Calculated properties

Sn$_{2}$CaF$_{6}$ (P-1, triclinic), (011)-oriented surface, outermost layer SnF, subsurface F, F and CaF, from the bulk band edges by r²SCAN+rVV10 → ionization energy 6.53 eV